Within r²SCAN, the C–Se complex (C_{P}–Se_{P}) in InP (charge 0, atom: Se with 4 In at 2.71 to 2.80 Å, part of the defect) is found to have a ground-state partial charge on selenium from Bader analysis of -0.78 e.